crystal & space group & system & functional & remark & result \\
\hline
amorphous InGaZnO4 & - & O atom (bonded to 1 In, 1 Ga and 2 Zn; 3.82 Å from the defect) at interstitial H (charge -1; as H on metal; nearest metals In at 1.9 Å, Ga at 2.0 Å, Zn at 2.6 Å, Ga at 3.1 Å and Zn at 3.4 Å) & HSE06 on r2SCAN geometries & such values missed their lab check; a learned potential made the glass; usually not the lowest form at this charge; the sign means little, as η is near 1 & C_Q (e²qQ/h) of ¹⁷O 2.46 MHz \\
gas-phase dissociative ionization e⁻ + InMe3(OMe2) → InMe3 + Me2O⁺ + 2 e⁻ & - & - & B2GP-PLYP-D3(BJ)//ωB97X-D3(BJ) & not checked against measurements & thermochemical onset at 0 K 10.38 eV \\
(10-11)/(10-11) symmetric tilt interface with common [1-210] axis between two grains of hcp Ru & - & - & DFT (r2SCAN) & - & largest interstitial site radius, taken to the nearest atomic centre rather than the atom's surface 1.89 Å \\
cluster of 3 Pt atoms on pristine, unpassivated wurtzite ZnO(10-10) & - & lowest form found, unreacted with the surface & rev-vdW-DF2 & the same calculation in r2SCAN+rVV10 missed its lab check; rests on an intact structure that is metastable against reacting with the surface; the program warned about an electronic state; the flat form isn't level & cluster binding energy per atom with respect to atoms in vacuum (> 0 if bound) 4.05 eV \\
NH3 overlayer on Mo(321) & - & 1.11 nm² cell & harmonic free energies on RPBE//rev-vdW-DF2 & rough, and ignores reactions & equilibrium coverage at 200 °C and 10 Pa NH3 0.0 per nm²; equilibrium coverage at 300 °C and 10 Pa NH3 0.0 per nm²; equilibrium coverage at 400 °C and 10 Pa NH3 0.0 per nm² \\
Si(110) with hydrogen termination & - & reaction SnCl2(g) + H* → SnHCl2* (insertion in a surface bond) at a surface Si atom, 1.25 nm² cell & transition-state theory on HSE06-D3(BJ)//r2SCAN+rVV10 with a CCSD(T) cluster correction & not checked against measurements & base-10 logarithm of the forward reaction rate (s⁻¹ per vacant site) for the gaseous reactant at 1 Torr and 400 °C -7.5; base-10 logarithm of the forward reaction rate (s⁻¹ per vacant site) for the gaseous reactant at 1 Torr and 600 °C -5.4; base-10 logarithm of the forward reaction rate (s⁻¹ per vacant site) for the gaseous reactant at 1 Torr and 800 °C -4.0; base-10 logarithm of the forward reaction rate (s⁻¹ per vacant site) for the gaseous reactant at 1 Torr and 1000 °C -3.1; log10 surface reaction rate constant (s⁻¹, from the adsorbed state, 400 °C) -0.4; log10 surface reaction rate constant (s⁻¹, from the adsorbed state, 600 °C) 2.6 \\
Ir_Pd substitutional defect in amorphous Pd78Cu6Si16 & - & mean over sites & DFT (r2SCAN) & a learned potential made the glass & net Bader charge of Ir -0.74 e; Bader region volume of the Ir atom 18.4 Å3; m_Ir 0.0 μ_B; distance between Ir and the closest atom 2.34 Å \\
CO adsorbed on hydroxylated hexagonal La2O3(0001) with 10.0 OH per nm² & - & coverage 0.83 per nm², intact & r2SCAN+rVV10 & one of several forms of this termination; the surface is metastable, as it has a lower form & shortest C_ads–La_surf bond distance 3.00 Å; largest change in C–O bond distance upon adsorption 0.003 Å \\
molybdenum disilicide (MoSi2) & I4/mmm, tetragonal & C11b structure, in compression along [110], other stresses relaxed & RPBE & - & compressive Cauchy stress at a compressive strain of 0.8% 3.36 GPa; compressive Cauchy stress at a compressive strain of 2% 8.71 GPa; compressive Cauchy stress at a compressive strain of 4% 18.5 GPa; compressive Cauchy stress at a compressive strain of 6% 29.2 GPa; compressive Cauchy stress at a compressive strain of 8% 40.6 GPa; compressive Cauchy stress at a compressive strain of 10% 52.7 GPa \\
α-cristobalite SiO2(101) surface with 4.9 single silanol groups per nm² & - & band of the antisymmetric C-H stretch of CH3 bonded to N (the lower in wavenumber of 2 such; 5 modes per cell) at the reacting site after the step O-H* + HfCp(NMe2)3 → O-Hf(C5H5)(NMe2)2* + HNMe2, 1.6 nm² cell & rev-vdW-DF2 & such values missed their lab check in r2SCAN+rVV10; the product may have lower forms & intensity-weighted band centre (harmonic) 2922 cm^-1 \\
clean β-Si3N4(0001) slab & - & surface N atom (bonded to N and Si; 0.6 Å above the adsorbate-free surface's top heavy atom) beside reacted O3 (split into O (on Si) and O2 (on N and Si)), coverage 0.67 per nm² & PBEsol ΔSCF on r2SCAN+rVV10 geometries & its lab check passed, but had no case like this; the surface is metastable, as it has a lower form; other products may be lower; less sure, as electrons probably drifted into a level that the hole pulls down & N 1s XPS binding energy referred to the vacuum level of the surface before adsorption and calibrated to a single measured peak 403.68 eV; nitrogen 1s core-electron binding energy shift (ΔCEBE) from the same level in the substrate 0.87 eV \\
N vacancy near the interface of Si3N4 on the polar faces of GaN & - & 3.9 Å into the GaN from interface 1, the Ga face, (0001), of GaN against Si3N4, at a site bonded to 4 Ga & hybrid DFT (HSE06) & one site in one model; this method missed its lab check & ΔQ (+3/+1) 7.6 amu^½ Å \\
the gas-phase dissociative electron attachment e⁻ + TiBr4 → TiBr3⁻ + Br & - & - & B2GP-PLYP-D3(BJ)//ωB97X-D3(BJ) & not checked against measurements & thermochemical onset at 0 K 1.36 eV \\
near-interface O vacancy in a-Al2O3/β-Ga2O3(-201) & - & 1.0 Å into the amorphous Al2O3 from interface 2, at a site bonded to 3 Al & DFT (r2SCAN) & one site in one model; one charge is only metastable; the same calculation in HSE06 missed its lab check & ε(+1/0) above the β-Ga2O3 valence band maximum 3.23 eV \\
HCl/θ-CuAl2(001) (Al-terminated) & - & - & detailed balance with unit sticking on r2SCAN+rVV10//rev-vdW-DF2 & the same calculation in rev-vdW-DF2 missed its lab check on binding energies; some starts fell apart, so it may be short-lived & log10 of the desorption rate constant in s⁻¹ at 200 °C 12.0; log10 of the desorption rate constant in s⁻¹ at 300 °C 12.3; log10 of the desorption rate constant in s⁻¹ at 400 °C 12.5 \\
wurtzite AlN(0001) film sandwiched between Ti-terminated TiC(111) electrodes under short-circuit conditions & - & 8 cation planes thick, rock-salt TiC strained to fit the film, abrupt single-domain model, planes counted from the interface that the polarization points away from & r2SCAN+rVV10 & not checked against measurements & cation ⟨q_Bader⟩ in cation layer 7 2.40 e; cation ⟨q_Bader⟩ in cation layer 8 1.49 e \\